Compound  Space group  System  Functional  Remark  Result
luzonite AlGa₃As₄  P4̄3m, #215  Ba-on-Ga substitution, an ordered alloy  r2SCAN with HSE06 band edges  such peaks were too low in GaN; this method missed its lab check on levels  photoluminescence peak energy for radiative recombination of a conduction-band electron with the defect in charge state 0 0.67 eV
monoclinic HfO2  P21/c  N on O's site next to Ta on Hf's site, charge +1, spin 1/2, on the O site with 3 Hf at a mean 2.08 Å, about C1 symmetry, nucleus: O with 1 Ta at 2.17 Å and 3 Hf at 2.18 to 2.29 Å, 2.85 Å from the atom with the most spin  r2SCAN on HSE06 geometries  this charge is never the stable one; in a test radical the isotropic part was over 25% off the all-electron value  ¹⁷O isotropic hyperfine coupling constant -8.62 MHz; ¹⁷O dipolar hyperfine coupling T (A∥ = a_iso + 2T) -4.08 MHz
AlN(0001), with three F for every four top Al atoms  -  etch step *AlF + HF(g) → *AlF-F + H (on 1 N) (HF splitting its H-F bond), at a site with one Al that starts bonded to F at 1.67, N at 1.91, N at 1.93 and N at 1.93 Å, 1.00 nm² cell  rev-vdW-DF2//r2SCAN+rVV10  not checked against measurements; other bonds change too; the polar slab has an unscreened field  energy of the same dissociation relative to the separated reactants, product in its lowest-energy structure found even if bonded otherwise than in the equation -1.22 eV
amorphous Al₂O₃ capacitor with TiN(001) electrodes and 5.2 excess O atoms per nm²  -  O atom (bonded to 4 Al at 1.84 to 2.18 Å; 2.9 Å from the defect's centre; 5.0 Å into the amorphous Al2O3 from the electrode's outer plane) at an O vacancy (2.1 Å into the amorphous Al2O3 from the electrode's outer plane) in a stack  LAK ΔSCF on r2SCAN geometries  atoms' shifts narrowly missed their lab check; one small model of the interface; the stack has a lower, rebuilt form  O 1s core-level shift (CLS) referenced to the same atom in the defect-free cell 1.12 eV
the reaction H2* → 2 H* on Ir(211) precovered with 2.2 (EtCp) per nm²  -  1.82 nm² cell  RPBE//rev-vdW-DF2  the saddle is mainly another motion than the bond's breaking  reaction barrier measured from the adsorbed reactant 0.22 eV; activation barrier for the back reaction starting from separately adsorbed products 1.20 eV
wurtzite GaN  P63mc  Ge on Ga's site next to Mn on Ga's site, charge 0, spin 5/2, about C1 symmetry, nucleus: Ga with 4 N at 1.91 to 1.96 Å, 3.18 Å from the atom with the most spin, the lower in isotropic coupling's size of 2 such  r2SCAN on HSE06 geometries  the isotropic part lacks core polarization; in a test radical the isotropic part was over 25% off the all-electron value  isotropic hyperfine parameter a(⁶⁹Ga) 10.3 MHz; axial hyperfine coupling constant b of ⁶⁹Ga (with A∥ = a + 2b) 0.62 MHz
α-cristobalite SiO2(101) with 4.9 single silanols per nm²  -  reaction O-AlBr2* + H2O → O-AlBr(OH)* + HBr (co-reactant's ligand exchange; following O-H* + AlBr3 → O-AlBr2* + HBr; the grafted Al is bonded to one O and one OH of the surface), 1.63 nm² cell  RPBE//r2SCAN+rVV10  not checked against measurements  energy of the separated products relative to the separated reactants 0.46 eV; reaction energy at the best site found, after byproduct desorption and relative to the separated reactants 0.03 eV
rutile GeO2 (P42/mnm) with W on 4.17% of the Ge sites (1.5×10²¹ cm⁻³)  -  periodic array of neutral dopants, at the undoped r2SCAN lattice, site symmetry mmm, no spin-orbit coupling  LAK on r2SCAN geometries  not checked against measurements; another form is close in energy, and other methods may prefer it  doping-induced valence band edge shift (aligned at the host cores) -0.021 eV; valence-band-edge spectral weight after doping 99 %; W character of the VBM 0.1 %; VBM exchange splitting ΔEex (minority − majority) 0.011 eV; dopant-induced CB edge shift (host-core reference) 0.180 eV; spectral weight retained by the conduction band edge 95 %
interstitial C near the interface of SiO₂ with the ±c faces of 4H-SiC  -  2.1 Å into the amorphous SiO2 from interface 1, the Si face, (0001), of 4H-SiC against SiO2, bonded to 1 O at charge +2, bonded to 1 H + 1 O + 1 Si at charge -1  DFT-HSE06  one site in one model; one charge is only metastable; the defect moves or rebonds away from this site; this method missed its lab check  trap energy ET − EV for the 0/-1 transition, with EV of 4H-SiC 3.72 eV; energy of the 4H-SiC CBM above the 0/-1 transition level -0.59 eV; (0/-1) charge transition level above the VBM of amorphous SiO₂ 5.99 eV; energy from the 0/-1 transition level up to the amorphous SiO₂ CBM 1.48 eV
In-Zn-O in the amorphous phase (In:Zn at. ratio 5:1)  -  O atom (neighbours In at 2.08 Å (which has 5 O), In at 2.14 Å (5 O), In at 2.20 Å (6 O), Zn at 2.28 Å (5 O); 3.66 Å from the defect) at an O vacancy holding two H (charge 0; as two H on metals; the missing O was bonded to 3 In; nearest metals In at 1.8 Å, In at 2.2 Å, In at 2.3 Å, In at 3.1 Å and In at 3.3 Å)  DFT-r2SCAN  not checked against measurements; a learned potential made the glass; includes a lasting rearrangement of the glass; with the core hole its sign may differ  O 1s binding energy shift without final-state effects, relative to the O average in the defect-free film -0.22 eV; O 1s binding energy shift in the initial-state approximation, relative to the same atom without the defect -0.43 eV
In-Ga-O in the amorphous phase (In:Ga at. ratio 2:1)  -  O atom (bonded to 2 In and 1 Ga; 3.42 Å from the defect) at an O vacancy (charge 0; the missing O was bonded to 2 In and 2 Ga; nearest metals In at 1.8 Å, Ga at 1.8 Å, In at 2.1 Å, Ga at 2.3 Å and Ga at 3.7 Å)  LAK on r2SCAN geometries  such values missed their lab check; a learned potential made the glass  ¹⁷O NMR quadrupolar coupling parameter C_Q 5.22 MHz
Σ3 (112)[11̄0] symmetric tilt grain-boundary diffusion of the substitutional Pd–vacancy pair, vacancy on Ni sites, in CsCl-type NiAl  -  -  DFT-PBEsol  not checked against measurements; a lower path may exist  migration activation energy Ea,m parallel to [11̄0] 2.38 eV
the reaction AlH2(acac)* → AlH(acac)* + H* on Al-terminated Ni2Al3(10-11)  -  acac: acetylacetonate  optB88-vdW//rev-vdW-DF2  this method puts whole depositions too far uphill; a bond is so stretched that an adsorbate may be little more than its pieces  reaction energy E_rxn, non-interacting separate adsorbates -0.06 eV
step TaBr₅* + H* → TaBr₄* + HBr* on Si-terminated TaSi₂(101̄2) at a pre-existing H coverage of 13.8 per nm²  -  1.53 nm² cell  r2SCAN+rVV10//rev-vdW-DF2  the same calculation in rev-vdW-DF2 missed its lab check on clean surfaces' barriers; it may split as it lands; the surface itself rearranges; the barrier may be too high, as the path starts above the reactants' lowest state; the layer rearranges into a higher form than its reference, and a lower one may exist  activation barrier with respect to the separately adsorbed reactants 1.53 eV
dicobalt hexacarbonyl tert-butylacetylene adsorbed on bare Cu2O(111)  -  coverage 0.81 per nm², intact  r2SCAN+rVV10  partly dissociated, with a bond stretched by over 18%; the surface is metastable, as it has a lower form; a bond of the surface opens  net QTAIM charge of the adsorbate -0.20 e; adsorption-induced change in vacuum level, ΔE_vac -0.17 eV
reaction Si3H8* → SiH3SiH2* + SiH3* on Si-terminated IrSi(011) (axes b < a < c) precovered with 5.1 F per nm²  -  1.57 nm² cell  r2SCAN+rVV10//rev-vdW-DF2  the same calculation in rev-vdW-DF2 missed its lab check on clean surfaces' barriers; the surface itself rearranges; any barrier to entering the layer is left out; only an estimate, as no saddle converged; further bonds break past the saddle  transition-state energy relative to the gas-phase reactant -0.89 eV
cubic calcium difluoride  -  vacancy-mediated Cd diffusion on the Ca sublattice, path: the lowest for long-range travel, charge -2  DFT-PBEsol  a rival form or path lies close; not checked against measurements  migration volume ΔVm = ∂Em/∂P 11.0 Å³; biaxial strain sensitivity of the activation energy for migration, (001) plane, tension positive, signed minimum over orientations -158 meV/%; strain derivative of the migration barrier for biaxial strain in the (001) plane (tensile positive), maximum over orientations 7 meV/%; smallest signed change in migration barrier per unit tensile strain over all orientations, uniaxial stress along [110] -59 meV/%; maximum strain derivative of the migration barrier over orientations, uniaxial stress along [110] (tensile strain positive) 63 meV/%
Mg and W co-doped wurtzite AlN (6.25% and 2.08% of cation sites, respectively)  -  stress-free, one quasi-random Al44Mg3WN48 cell, uniform polarization reversal through the layered hexagonal structure  DFT (LDA)  not checked against measurements  activation barrier for ferroelectric switching 147.0 meV per formula unit; energy of the switched state relative to the initial state, with the dopant sites unchanged -5.1 meV per formula unit; Ps = ΔP/2 along the c axis 132.6 μC cm⁻²
amorphous Nb2O5  -  reaction Nb-O + NH3 → Nb-NH2 + H-O of one molecule with one Nb-O bond, at one 1.86 Å bond picked for a low product, with the attacked Nb bonded to 5 O, and the leaving O to 2 Nb at an angle of 110° to the bond, in the product  r2SCAN+rVV10  a learned potential made the glass; other bonds change too; the attacked bond doesn't fully break  attacked-Nb Bader charge 2.82 e; partial charge (Bader) on the leaving O -1.25 e; net atomic charge of the molecule's N from Bader analysis -1.34 e; AIM charge on the hydrogen atom being transferred 0.64 e
aqueous [Ga(C2H3O2)3(H2O)3]  -  octahedral, singlet, ligand bound by 3 carboxyl O; ligand, in any protonation state: acetate  B3LYP-D4/C-PCM with no outer waters  -  shortest Ga–O(carboxyl) bond length 1.967 angstrom; longest bonded Ga–O(carboxy) distance 1.978 angstrom; shortest gallium–water bond length 2.028 angstrom; longest Ga–O(aqua) distance 2.037 angstrom
In2O3 (Ia-3) with Br on 2.08% of the O sites (9.5×10²⁰ cm⁻³)  -  periodic array of neutral dopants, at the undoped r2SCAN lattice, no spin-orbit coupling  DFT-r2SCAN  not checked against measurements  Ω_cell × rms electron–dopant matrix element Mkk′ for k and k′ 0.62 Å⁻¹ apart at 1.21 eV from the band edge 24 eV Å³
single-layer MoS₂ with 1 of every 16 top-layer S atoms removed  -  etch step COF2(g) → COF (near the surface, with no covalent bond to it) + F (on 3 Mo) (COF2 breaking its C-F bond), 1.40 nm² cell  r2SCAN+rVV10  its k-points omit Γ, so the gap may be too wide  pre-reaction highest occupied energy level of the slab with respect to vacuum -6.07 eV; position of the slab's lowest empty level prior to reaction, with the vacuum level set to zero -4.85 eV
first intermediate in the aqueous cleavage of the Ge-Ge bond of Ge(OH)3-GeH3 (a cluster model of germanium) by acid hydrolysis with H3O⁺  -  3 further explicit waters, etchant at 1 mol/L, associative path; at this point: adduct  B3LYP-D4/C-PCM  -  length of the Ge–Ge bond to the leaving group 2.439 angstrom
In-Ga-O in the amorphous phase (In:Ga at. ratio 1:5)  -  O atom (bonded to 3 Ga; 3.85 Å from the defect) at interstitial H (charge -1; as a hydroxyl; nearest metals Ga at 2.3 Å, Ga at 2.6 Å, In at 2.7 Å, Ga at 2.8 Å and Ga at 3.1 Å)  DFT-r2SCAN  such values missed their lab check; a learned potential made the glass; metals trap two of the electrons, and in HSE06 such forms are almost never as stable as charge +1  ¹⁷O NMR quadrupolar coupling parameter C_Q 4.75 MHz; electric field gradient asymmetry parameter 0.41
adsorbed HCO on Me-amd-precovered (3.1 nm⁻²) Ru(0001)  -  1.59 nm² cell, Me-amd: N,N'-dimethylacetamidinate  optB88-vdW//rev-vdW-DF2  the same calculation in rev-vdW-DF2 missed its lab check on clean surfaces; an adsorbed state may be short-lived; the clean surface's cell may differ in width  ΔE_ads relative to the clean surface (positive = weaker adsorption) 0.23 eV
HNMe2 adsorbed on hydroxylated α-Al2O3(0001), with 5.1 terminal OH and 5.1 bridging OH per nm²  -  coverage 0.73 per nm², intact  r2SCAN+rVV10  at best metastable, as a reacted form is lower in r2SCAN+rVV10; a bond of the surface opens  shortest adsorbate–surface N–Al distance 2.04 angstrom; largest-magnitude change in C-N bond length on adsorption (signed) 0.034 angstrom; largest-magnitude change in C-H bond length on adsorption (signed) -0.013 angstrom; largest-magnitude change in N-H bond length on adsorption (signed) 0.010 angstrom
fully H-covered Si(111) (one terminal H per top Si)  -  Cl atom (in ClOS; bonded to S) of reacted SOCl2 (split into ClOS (on Si) and Cl (on Si)), coverage 0.87 per nm²  r2SCAN+rVV10  other products may be lower  Cl-S bond distance 2.02 angstrom; z coordinate relative to the highest non-hydrogen atom of the slab without adsorbate 3.6 angstrom
HfZrO4  Pc  W on Hf's site next to a vacancy of Zr, polar orthorhombic phase, Hf and Zr in alternate (001) planes, charge -1, spin 1/2, about C1 symmetry, nucleus: W with 7 O at 1.82 to 2.38 Å, part of the defect, 4.86 Å from the atom with the most spin  DFT-HSE06  transition-metal guests' couplings missed their lab check; this charge is never the stable one; the PAW potential made test molecules' isotropic parts too large; the isotropic part lacks core polarization; in a test radical the isotropic part was over 25% off the all-electron value  tungsten-183 principal hyperfine parameter of least magnitude 0.02 MHz; tungsten-183 principal hyperfine parameter (middle by magnitude) -0.05 MHz; largest-magnitude ¹⁸³W HFC principal component -0.07 MHz
Ga-Zn-O in the amorphous phase (Ga:Zn at. ratio 1:1)  -  Ga atom (bonded to 4 O at 1.82 to 1.88 Å) (the 2nd highest in coupling of 3 such), defect-free, quenched sample 5  r2SCAN with semicore states  such values missed their lab check; a learned potential made the glass  gallium-71 quadrupolar coupling C_Q 8.8 MHz
the gas-phase ligand exchange Ta(CH3)3Cl2 + GeH4 → TaH(CH3)2Cl2 + GeH3CH3  -  -  ωB97X-D3(BJ)  -  reacting Ta-C bond length in reactant 1 2.14 angstrom; Mayer bond index for the Ta-C bond that reacts in the first reactant 1.10; net charge on the Ta atom in reactant 1 by Hirshfeld partitioning 0.68 e; d(Ge–H) of the reacting bond in the second reactant 1.53 angstrom; Ge-H Mayer BO (reacting bond, reactant 2) 0.96; Hirshfeld charge of the germanium atom in the second reactant 0.24 e
gaseous S(OEt)2  -  name: diethoxosulfur  ωB97X-D3(BJ)  -  ZPE 3.899 eV
a-GeSe₂  -  reaction Se-Se + HBr → Se-Br + H-Se of one molecule with one Se-Se bond, at one 2.35 Å bond picked as typical, with the attacked Se bonded to 1 Se and 1 Ge, and the leaving Se to 1 Se and 1 Ge at an angle of 91° to the bond  rev-vdW-DF2 on r2SCAN+rVV10 geometries  barely checked against measurements; a learned potential made the glass; probably about 0.2 eV too low, to judge by coupled cluster on molecules; includes a lasting rearrangement of the glass  relative TS energy ΔETS (w.r.t. the gas-phase reactant and guest-free glass) 0.70 eV